DFT results

Within transition-state theory on rev-vdW-DF2//r2SCAN+rVV10 (no better than guessing on published processes), the initial uptake of trimethylaluminium with no inhibitor on clean Mo(110) surface versus an a-SiO2 surface with 4.1 OH groups per nm² (precursor at 10 Pa) (remark: this method missed its lab check on sticking probabilities; first steps on ideal surfaces, not a film's selectivity; one patch of a glass that a learned potential made; the slab has a lower form; this approach missed its lab check on selectivity; uptake on Mo(110) may be too high) is found to have a log10 uptake rate on Mo(110) minus log10 uptake rate on SiO2 at 150 °C of 0.0, a log10 uptake rate on Mo(110) minus log10 uptake rate on SiO2 at 250 °C of 0.0 and a log10 uptake rate on Mo(110) minus log10 uptake rate on SiO2 at 350 °C of 0.0.